We ran DFT (r2SCAN) on NbSr<sub>2</sub>N<sub>3</sub> (C2/c, monoclinic) and found that its energy offset between the first and second valence bands is 0.06 eV. When Ca<sub>2</sub>TlCs<sub>2</sub>F<sub>7</sub> (I4/mmm, tetragonal) is calculated with DFT (r2SCAN), the energy offset between the first and second valence bands is 0.58 eV. When Ag2BaGeTe3S (P1) is calculated with r2SCAN+rVV10, the energy offset between the first and second valence bands is 0.91 eV. We ran r2SCAN+rVV10 on NaK<sub>4</sub>Rb<sub>3</sub>Cl<sub>8</sub> (R-3m, rhombohedral) and found that its energy offset between the first and second valence bands is 0.00 eV. When AgY<sub>3</sub>Na<sub>2</sub>Se<sub>6</sub> (C2/m, monoclinic) is calculated with r2SCAN+rVV10, the energy offset between the first and second valence bands is 0.00 eV. When CaBa<sub>2</sub>F<sub>6</sub> (Immm, orthorhombic) is calculated with DFT (r2SCAN), the energy offset between the first and second valence bands is 0.00 eV. We ran r2SCAN+rVV10 on Tm<sub>2</sub>BaSe<sub>4</sub> (Pnma, orthorhombic) and found that its energy offset between the first and second valence bands is 0.03 eV. We ran DFT (r2SCAN) on Cs<sub>3</sub>PO<sub>4</sub> (Pnma, orthorhombic) and found that its energy offset between the first and second valence bands is 0.00 eV. We ran DFT (r2SCAN) on Sr<sub>3</sub>GeN<sub>3</sub> (R-3, rhombohedral) and found that its energy offset between the first and second valence bands is 0.89 eV. We ran DFT (r2SCAN) on RbLiInF5 (C2/c) and found that its energy offset between the first and second valence bands is 0.00 eV. We ran r2SCAN+rVV10 on Al<sub>2</sub>LiRbCl<sub>8</sub> (R-3, rhombohedral) and found that its energy offset between the first and second valence bands is 0.00 eV. We ran r2SCAN+rVV10 on AgCsB<sub>2</sub>Br<sub>8</sub> (P-3, trigonal) and found that its energy offset between the first and second valence bands is 0.00 eV. When Li3TeS3Br (R3m) is calculated with DFT (r2SCAN), the energy offset between the first and second valence bands is 0.35 eV. When Pb<sub>2</sub>Cs<sub>2</sub>BrCl<sub>5</sub> (Amm2, orthorhombic) is calculated with r2SCAN+rVV10, the energy offset between the first and second valence bands is 1.25 eV. We ran DFT (r2SCAN) on BiKRb<sub>2</sub>F<sub>6</sub> (Fm-3m, cubic) and found that its energy offset between the first and second valence bands is 2.18 eV. When Nb<sub>2</sub>Tl<sub>5</sub>S<sub>4</sub>Br<sub>9</sub> (Immm, orthorhombic) is calculated with r2SCAN+rVV10, the energy offset between the first and second valence bands is 0.64 eV. When C18H20Au2N8 (P-1) is calculated with r2SCAN+rVV10, the energy offset between the first and second valence bands is 0.39 eV. We ran r2SCAN+rVV10 on C<sub>3</sub>H<sub>10</sub>HgI<sub>3</sub>N (P2<sub>1</sub>/c, monoclinic) and found that its energy offset between the first and second valence bands is 0.00 eV. When Tl<sub>2</sub>GeAs<sub>2</sub>S<sub>6</sub> (P-3, trigonal) is calculated with r2SCAN+rVV10, the energy offset between the first and second valence bands is 0.17 eV. We ran DFT (r2SCAN) on RhCaCsF<sub>6</sub> (Imma, orthorhombic) and found that its energy offset between the first and second valence bands is 0.06 eV. We ran DFT (r2SCAN) on SrAl2O4 (P21) and found that its energy offset between the first and second valence bands is 0.00 eV. We ran r2SCAN+rVV10 on C<sub>2</sub>H<sub>8</sub>NO<sub>5</sub>P (P2<sub>1</sub>/c, monoclinic) and found that its energy offset between the first and second valence bands is 0.00 eV. We ran DFT (r2SCAN) on UBiK<sub>2</sub>O<sub>6</sub> (P4/m, tetragonal) and found that its energy offset between the first and second valence bands is 0.73 eV. We ran r2SCAN+rVV10 on CsNaIn2I4 (P2/m) and found that its energy offset between the first and second valence bands is 0.87 eV.